* Br/Ge(001)-(2×1), reaction H2(g) + Br* → H* + HBr(g) (exchange with a surface group; the two bonds swap partners) at a surface Ge atom, 2.56 nm² slab cell: transition-state theory on ωB97M-V//r2SCAN+rVV10 (remark: not checked against measurements) log10 of the rate of crossing the barrier in s⁻¹ (from the gas at 1 Torr, per free site, 300 °C) -12.5, log10 of the rate of crossing the barrier in s⁻¹ (from the gas at 1 Torr, per free site, 400 °C) -10.0, log10 of the rate of crossing the barrier in s⁻¹ (from the gas at 1 Torr, per free site, 500 °C) -8.2
* (111)-oriented silicon in which every top surface atom carries one H atom, etch step (*Si)SiH2Cl + HCl(g) → *SiH + SiH2Cl2(g) (HCl breaking the last Si-Si back bond), periodic slab with a lateral area of 1.15 nm²: transition-state theory on rev-vdW-DF2//r2SCAN+rVV10 (remark: r2SCAN+rVV10 missed its lab check on barriers) log10 of the rate of crossing the barrier in s⁻¹ (from the gas at 1 Torr, per free site, 25 °C) -17.4, log10 of the rate of crossing the barrier in s⁻¹ (from the gas at 1 Torr, per free site, 250 °C) -8.9, log10 of the rate of crossing the barrier in s⁻¹ (from the gas at 1 Torr, per free site, 600 °C) -4.3, log10 of the rate constant of crossing the barrier in s⁻¹ (from the adsorbed state, 25 °C) -11.5, log10 of the rate constant of crossing the barrier in s⁻¹ (from the adsorbed state, 250 °C) -1.7
* low-cristobalite SiO2(101) with 4.9 single silanol groups per square nanometre, reaction O-MoCl4* + NH3 → O-MoCl3(NH2)* + HCl (co-reactant's ligand exchange; following O-H* + MoCl5 → O-MoCl4* + HCl; the grafted Mo is bonded to one O of the surface), 1.63 nm² slab cell: transition-state theory on HSE06-D3(BJ)//r2SCAN+rVV10 with a CCSD(T) cluster correction (remark: r2SCAN+rVV10 missed its lab check on barriers; the products lie above the transition state) log10 of the rate of crossing the barrier in s⁻¹ (from the gas at 1 Torr, per free site, 400 °C) 3.7, log10 of the rate constant of crossing the barrier in s⁻¹ (from the adsorbed state, 100 °C) -2.7, log10 of the rate constant of crossing the barrier in s⁻¹ (from the adsorbed state, 200 °C) 0.8, log10 of the rate constant of crossing the barrier in s⁻¹ (from the adsorbed state, 300 °C) 3.1, log10 of the rate constant of crossing the barrier in s⁻¹ (from the adsorbed state, 400 °C) 4.7
* otherwise hydrogen-terminated 4H-SiC(0001) surface with steps one bilayer high, reaction C2H2(g) → C2H2* (addition to dangling bonds; one C atom bonds to each site) at two neighbouring atoms of a step's edge (bare C and bare C), 2.62 nm² slab cell: transition-state theory on RPBE//r2SCAN+rVV10 (remark: r2SCAN+rVV10 missed its lab check on barriers; a spin crossing wasn't calculated) log10 of the rate of crossing the barrier in s⁻¹ (from the gas at 1 Torr, per free site, 1100 °C) 1.0, log10 of the rate of crossing the barrier in s⁻¹ (from the gas at 1 Torr, per free site, 1350 °C) 1.5, log10 of the rate of crossing the barrier in s⁻¹ (from the gas at 1 Torr, per free site, 1600 °C) 1.8
* (100)-(2×1) Si0.5Ge0.5 with one H on each dimer atom, etch step (*Ge)2(*GeH)SiH + Cl2(g) → (*Ge)2SiHCl + *GeHCl (Cl2 breaking the Si-Ge dimer bond), four-coordinate silicon site, initial bond distances 1.49 Å to hydrogen and 2.38, 2.39 and 2.44 Å to germanium, 1.22 nm² cell: transition-state theory on RPBE//r2SCAN+rVV10 (remark: r2SCAN+rVV10 missed its lab check on barriers; a lower path may exist; one random arrangement of the alloy) log10 of the rate of crossing the barrier in s⁻¹ (from the gas at 1 Torr, per free site, 25 °C) -5.4, log10 of the rate of crossing the barrier in s⁻¹ (from the gas at 1 Torr, per free site, 250 °C) -1.8, log10 of the rate of crossing the barrier in s⁻¹ (from the gas at 1 Torr, per free site, 600 °C) 0.3
* unmodified (-111) face of monoclinic-phase ZrO2, etch step CH3F(g) → CH3 (on 1 O) + F (on 1 Zr) (CH3F breaking its C-F bond), lateral cell area of 1.33 nm²: transition-state theory on rev-vdW-DF2//r2SCAN+rVV10 (remark: not checked against measurements) log10 of the rate of crossing the barrier in s⁻¹ (from the gas at 1 Torr, per free site, 25 °C) -12.7, log10 of the rate of crossing the barrier in s⁻¹ (from the gas at 1 Torr, per free site, 250 °C) -6.6, log10 of the rate of crossing the barrier in s⁻¹ (from the gas at 1 Torr, per free site, 600 °C) -3.1, log10 of the rate constant of crossing the barrier in s⁻¹ (from the adsorbed state, 25 °C) -11.3, log10 of the rate constant of crossing the barrier in s⁻¹ (from the adsorbed state, 250 °C) -1.3, log10 of the rate constant of crossing the barrier in s⁻¹ (from the adsorbed state, 600 °C) 4.1